Calculated properties

## clean Ru(0001), band of the symmetric W-F stretch of F bonded to W (one mode per cell) at the reacting site before the step WF4* → WF3* + F* (earlier: WF6 dissociates at its bond to F, then the fragment gives F to the face), 1.0 nm² surface cell
rev-vdW-DF2 results
remark: not checked against measurements
infrared intensity (per cell, field normal to the surface): 56 km/mol

## CuAu-type In0.5Ga0.5As, nearest-neighbor C(As)–C(As) pair, ordered alloy, lowest-energy configuration for each charge state
hybrid DFT (HSE06) results
remark: the pair may not be bound; not checked against measurements
relaxation volume (charge -2, Fermi level at the valence band top): -58.3 Å³
relaxation volume (charge -2, Fermi level at the conduction band bottom): -91.6 Å³
slope of the formation energy with tensile biaxial strain in the (001) plane (charge -2, Fermi level at the valence band top): 320 meV/%
slope of the formation energy with tensile strain under uniaxial stress along [100] of the tetragonal cell (charge -2, Fermi level at the valence band top, minimum over orientations): 145 meV/%
slope of the formation energy with tensile strain under uniaxial stress along [100] of the tetragonal cell (charge -2, Fermi level at the valence band top, maximum over orientations): 167 meV/%

## α-aluminium oxide, point defect As(O), total magnetization (μB): 0 for q = +3, 1 for q = +2, metastable minimum for q = +3
hybrid DFT (HSE06) results
remark: it has rearranged away from the named sites; one charge is never the lowest (negative U); such values missed their lab check
emission width at 0 K (electron capture at charge +3): 0.76 eV
emission width at 0 K (hole capture at charge +2): 0.63 eV

## amorphous Ga2O3, Ga atom (bonded to 4 O at 1.79 to 1.93 Å) (the lower in coupling of 2 such), defect-free, quenched sample 6
HSE06 on r²SCAN geometries results
remark: such values missed their lab check; a learned potential made the glass
quadrupole coupling C_Q of ⁷¹Ga: -31.4 MHz

## Os (osmium) (P6_3/mmc), N interstitial migration
DFT (r2SCAN) results
remark: this method missed its lab check on diffusivities; reaching this path from the most stable site may cost more
migration barrier for diffusion in three dimensions (without zero-point energy): 1.71 eV
migration barrier for diffusion in three dimensions (with zero-point energy): 1.66 eV

## AlN (aluminum nitride), point defect As(Al), μ_tot(q = -3) = 1 μB, μ_tot(q = -4) = 0 μB
DFT (r2SCAN) results
remark: one charge is never the lowest (negative U); an unsure charge correction; one charge would lose its carrier to a band; such values missed their lab check
emission width at 0 K (hole capture at charge -4): 0.49 eV

## gas-phase dissociative ionization e⁻ + InBr3(NHMe2) → InBr2(NHMe2)⁺ + Br + 2 e⁻
CCSD(T)//ωB97X-D3(BJ) results
remark: not checked against measurements
thermochemical threshold energy at 0 K: 10.13 eV

## TiB2 (titanium diboride) (P6/mmm), Au impurity, Δμi ≤ 0 and vacancy E_f ≥ 0 as the only bounds on the rich limits, no limits from other compounds
DFT (r2SCAN) results
remark: this method missed its lab check; may not be converged with the cell's size; this route is in doubt
equilibrium activation energy of diffusion by Ti vacancies, from its most stable site (Ti-rich): 12.47 eV
equilibrium activation energy of diffusion by Ti vacancies, from its most stable site (B-rich): 6.52 eV

## amorphous mixed oxide of indium, gallium and zinc in the atomic proportions 3:1:1, In atom (bonded to 6 O; 4.00 Å from the defect) at an O vacancy holding two H (charge 0; as two H on metals; the missing O was bonded to 3 In and 1 Zn; nearest metals In at 2.1 Å, In at 2.1 Å, Zn at 2.3 Å, In at 2.5 Å and Zn at 2.9 Å)
DFT (r2SCAN) results
remark: not checked against measurements; a learned potential made the glass; with the core hole its sign may differ
initial-state In 1s binding-energy shift (relative to its element's mean in the defect-free film): 0.11 eV
initial-state In 1s binding-energy shift (relative to the same atom without the defect): 0.01 eV

## W diffusion along the coincidence interface of Ru(0001) with Si-terminated 3C-SiC(111), domain-matched at 4:3 surface unit cells, 30° twist, SiC carrying strains of 1.4% and 1.4%
DFT (r2SCAN) results
remark: this method missed its lab check; an idealized interface
segregation energy from its most stable site in bulk Ru (negative if bound): -0.33 eV

## amorphous SiO2 with 1.4 free OH per nm², etch step (*O)2SiF2 + HF(g) + H2O(g) → (*O)SiF3 + *OH + H2O(g) (HF breaking the Si-O back bond, with H2O as the proton's relay; once the site has reacted with 1 HF), at the Si that starts bonded to F at 1.58, F at 1.58, O at 1.59 and O at 1.60 Å, whose 1.60 Å bond breaks, 1.45 nm² cell
r²SCAN+rVV10 results
remark: this method missed its lab check on barriers; a higher saddle may lie on the way; one patch of a glass that a learned potential made; one site of one small amorphous model; the saddle covers only a later part of the step; the saddle covers only part of the step; the saddle may be that of another motion; the surface is metastable, as it has a lower form
reverse barrier (from the adsorbed products): 0.85 eV

## interstitial O near the Al2SiO5/GaN(0001) interface, 3.1 Å into the amorphous Al2SiO5 from interface 2, the N face, (000-1), of GaN against Al2SiO5, bonded to 1 Al + 1 O at charge +1, bonded to 1 Al + 1 Si at charge -2
TASK results
remark: one site in one model; shallow levels aren't counted; includes a wider rearrangement of the stack; the defect moves or rebonds away from this site
stable charge with the Fermi level at the VBM of GaN: 0.00 e
stable charge with the Fermi level at the CBM of GaN: -2 e

## reaction HfCpCl2* → HfCl2* + (Cp)* on Si-terminated HfSi(210) (axes b < c < a)
rev-vdW-DF2 results
remark: this method puts whole depositions too far uphill
reaction energy (each species adsorbed separately): 0.82 eV

## MgZnSe2 (P-4m2), P on Se's site, an ordered alloy
r²SCAN+rVV10 results
distance from the P atom to its nearest neighbour, Se (charge +2): 2.30 Å
displacement of the P atom from the lattice site (charge +2): 1.19 Å

## hydroxylated (-111) facet of m-HfO2 bearing 2.3 terminal and 2.3 bridging OH groups plus 2.3 adsorbed H2O per nm², N atom (in C4H13N2Si; bonded to 2 C and Si) of the adsorbed product of the step O-H* + SiH(NMe2)3 → O-SiH(NMe2)2* + HNMe2, θ = 0.76 nm⁻²
HSE06 ΔSCF on r²SCAN+rVV10 geometries results
remark: not checked against measurements; the product may have lower forms
core-level N 1s binding-energy shift (relative to N bonded to 2 C and Si in gaseous SiH(NMe2)3): -0.21 eV

## Ir(111)/Pca2_1-Hf0.5Zr0.5O2(111)/Ir(111) junction in short circuit, 6 cation planes thick, ordered alloy, fcc Ir strained to fit the film, abrupt single-domain model, polarization counted from cubic fluorite, with 1 O removed for each outermost cation at its top interface, polarized away from the top interface, at the interface that the polarization points away from
r²SCAN+rVV10 results
remark: not checked against measurements
areal density of contacts from the film's O to the electrode's Ir: 2.2 per nm²
shortest length of contacts from the film's O to the electrode's Ir: 2.33 Å
mean length of contacts from the film's O to the electrode's Ir: 2.33 Å
areal density of contacts from the film's Hf to the electrode's Ir: 17.7 per nm²
shortest length of contacts from the film's Hf to the electrode's Ir: 2.55 Å
mean length of contacts from the film's Hf to the electrode's Ir: 3.02 Å

## the reaction SiHCl3* → SiCl3* + H* on Ni/Si-terminated NiSi(111) precovered with 1.9 (Cp) per nm², 1.54 nm² cell
RPBE//rev-vdW-DF2 results
remark: the saddle is mainly another motion than the bond's breaking; the reactant is unbound in this method, so this means little
activation barrier from the adsorbed reactant: 0.47 eV

## amorphous In-Ga-Zn oxide (In:Ga:Zn = 1:3:2), O atom (bonded to 1 In, 1 Ga and 1 Zn; 2.22 Å from the defect) at interstitial H (charge -1; as a hydroxyl; nearest metals Ga at 2.4 Å, Ga at 2.7 Å, Ga at 2.7 Å, Zn at 2.7 Å and Zn at 2.7 Å)
LAK on r²SCAN geometries results
remark: such values missed their lab check; a learned potential made the glass; metals trap two of the electrons, and in HSE06 such forms are almost never as stable as charge +1; includes a lasting rearrangement of the glass; the sign means little, as η is near 1
quadrupole coupling C_Q of ¹⁷O: -3.48 MHz

## sixfold-coordinated site on GaF3(01-12), reaction Ga(Me2amd)2* + F* → Ga vacancy + GaF(Me2amd)2(g) (Me2amd = N,N'-dimethylacetamidinate) at a top Ga atom (originally bonded to 6 F), 2.01 nm² supercell
HSE06-D3(BJ)//r²SCAN+rVV10 results
remark: not checked against measurements; a state may be metastable
desorption energy of the etch product: 4.54 eV

## C (carbon) (Fd-3m), C-site O impurity at the Frank partial bounding an extrinsic stacking fault, Burgers vector 1/3⟨111⟩, line along ⟨110⟩, fault plane (111), core structure: 5/7 ring, with every atom fourfold, one defect per 10.1 Å of line
DFT (r2SCAN) results
distance from O to its nearest atom (in the bulk, charge 0): 1.42 Å
Löwdin charge of O (in the bulk, charge 0): -0.28 e
relaxation volume (in the bulk, charge 0): 4.3 Å³

## V_O + 2 H near the a-HfO2/a-SiO2 interface, in the amorphous HfO2, 5.5 Å away from interface 1
HISS results
remark: one site in one model; a metastable level in HSE06; the same calculation in HSE06 missed its lab check
transition level above valence band of amorphous HfO2 (+2/+1): 5.58 eV
transition level above valence band of amorphous HfO2 (+1/0): 2.94 eV

## Pt5 cluster adsorbed on monolayer MoSe2, lowest-energy structure found, unreacted with the surface
DFT (PBEsol) results
remark: the same calculation in r2SCAN+rVV10 missed its lab check
binding energy per atom against isolated adatoms (positive if bound): 0.82 eV
energy to detach one atom as an isolated adatom: 1.14 eV
energy per atom relative to the bulk metal: 2.17 eV
energy to split into adsorbed clusters of 3 and 2 atoms: 2.52 eV

## reaction Co(iPr-amd)2(g) + 12 Zn(C2H5)2(g) → Co(s) + 12 Zn(g) + 30 C2H4(g) + 4 HCN(g) + 15 H2(g), iPr-amd: N,N'-diisopropylacetamidinate
rev-vdW-DF2 results
remark: this method missed its lab check, putting depositions too far uphill
electronic reaction energy: 36.49 eV
reaction free energy with each gas at 1 bar (200 °C): 1.31 eV
reaction free energy with each gas at 1 bar (300 °C): -5.00 eV
reaction free energy with each gas at 1 bar (400 °C): -11.29 eV

## amorphous ternary oxide containing gallium and zinc in a mole ratio of 5 to 1, O atom (bonded to 3 Ga and 1 Zn; 3.50 Å from the defect) at interstitial H (charge +1; as a hydroxyl; nearest metals Ga at 2.4 Å, Ga at 2.4 Å, Ga at 2.6 Å, Zn at 2.7 Å and Zn at 3.1 Å)
DFT (r2SCAN) results
remark: not checked against measurements; a learned potential made the glass; without the cell's charged background, about 0.2 eV higher per unit of positive charge; with the core hole its sign may differ
initial-state O 1s binding-energy shift (relative to its element's mean in the defect-free film): 0.93 eV
initial-state O 1s binding-energy shift (relative to the same atom without the defect): 0.19 eV

## monoclinic zirconium oxide (P2_1/c), point defect Sc(Zr), charge 0, spin 1/2, about C1 symmetry, nucleus: Zr with 7 O at 2.04 to 2.24 Å, 2.17 Å from the atom with the most spin
hybrid DFT (HSE06) results
remark: a lower, rearranged state exists; the isotropic part is numerically unsure by about 3 MHz; the isotropic part lacks core polarization
principal ⁹¹Zr hyperfine value (smallest in size): 10.3 MHz
principal ⁹¹Zr hyperfine value (middle in size): 11.1 MHz
principal ⁹¹Zr hyperfine value (largest in size): 12.5 MHz

## GaAs (gallium(III) arsenide), point defect Ta(Ga), q = +1, spin S = 1/2
HSE06 (partly with r²SCAN force constants) + T-matrix results
remark: not checked against measurements; the defect's scattering is probably a little low; a charged defect's resonance can depend on the cell's size; leaves out scattering by the defect's spin or reorientation; from a small supercell, whose images affect the defect strongly; rough, as its distortion may be an artifact of one k-point; the force constants are rough
lowest resonant phonon-scattering frequency (sharp or broad, from the scattering phase shifts): 1.8 THz

## bixbyite indium sesquioxide, nearest-neighbor Ga(In)–N(O) pair, minimum-energy configuration at every charge state
hybrid DFT (HSE06) results
remark: not checked against measurements
relaxation volume (charge +1, Fermi level at the valence band top): -4.2 Å³
relaxation volume (charge +1, Fermi level at the conduction band bottom): 1.8 Å³
slope of the formation energy with tensile biaxial strain in the (001) plane (charge +1, Fermi level at the valence band top, minimum over orientations): -25 meV/%
slope of the formation energy with tensile biaxial strain in the (001) plane (charge +1, Fermi level at the valence band top, maximum over orientations): 157 meV/%
slope of the formation energy with tensile strain under uniaxial stress along [110] (charge +1, Fermi level at the valence band top, minimum over orientations): -71 meV/%
slope of the formation energy with tensile strain under uniaxial stress along [110] (charge +1, Fermi level at the valence band top, maximum over orientations): 97 meV/%

## gaseous Fe(C2Me2)(CO)3, name: (2-butyne)tricarbonyliron
binary-encounter-Bethe (BEB) theory on G0W0 levels//ωB97X-D3(BJ) results
remark: not checked against measurements
peak total electron-impact ionization cross section: 23.1 Å²
electron energy at the peak of the ionization cross section: 88 eV

## amorphous-phase GeSe2, reaction Ge-Se + NH3 → Ge-NH2 + H-Se of one molecule with one Ge-Se bond, at one 2.4 Å bond picked for a low product, with the attacked Ge bonded to 4 Se, and the leaving Se to 1 Se and 1 Ge at an angle of 108° to the bond
r²SCAN+rVV10 results
remark: not checked against measurements; a learned potential made the glass
energy of the molecule beside the bond before it reacts (relative to the free gas and the empty glass): 0.29 eV

## GaN (gallium(III) nitride), nearest-neighbor F(N)–S(N) pair, μ_tot(q = +2) = 1 μB, μ_tot(q = +1) = 0 μB
DFT (r2SCAN) results
remark: one charge is never the lowest (negative U); the pair isn't bound at some charges; such values missed their lab check
relaxation energy (charge +2, from the geometry of charge +1): 0.93 eV
Huang Rhys factor (charge +2, from the geometry of charge +1): 39
effective phonon energy (charge +2, along the +2/+1 configuration coordinate): 21 meV
relaxation energy (charge +1, from the geometry of charge +2): 1.00 eV
Huang Rhys factor (charge +1, from the geometry of charge +2): 31
effective phonon energy (charge +1, along the +2/+1 configuration coordinate): 29 meV

## Ru(CH3C(O)CHC(CH2)O) adsorbate on the RuAl(110) slab with a terminating layer of Al and Ru
r²SCAN+rVV10//rev-vdW-DF2 results
remark: the same calculation in rev-vdW-DF2 missed its lab check; the slab's lower magnetic state isn't used
formation energy (against Ru(s), CH4(g), H2O(g) and H2(g)): 5.58 eV

## amorphous In-Zn oxide (In:Zn = 1:1), In atom (bonded to 6 O; 3.97 Å from the defect) at an O vacancy holding two H (charge 0; as two H on metals; the missing O was bonded to 3 In; nearest metals In at 1.9 Å, In at 2.3 Å, In at 2.4 Å, Zn at 3.2 Å and Zn at 3.3 Å)
DFT (r2SCAN) results
remark: such values missed their lab check, which had only other elements; a learned potential made the glass; includes a lasting rearrangement of the glass
quadrupole coupling C_Q of ¹¹⁵In: 110 MHz
field-gradient asymmetry η: 0.36